First-principles data

Task: estimate the DFT (LDA) result for ordered Ge$_{0.5}$Si$_{2.5}$N$_{4}$ [Pm] (-2.25% biaxial strain in the (100) plane, other dimensions held).
Answer: directionally averaged hole effective mass (harmonic mean) 1.169 m₀ and mean in-plane stress σ$_{∥}$ (positive = tensile) -14.35 GPa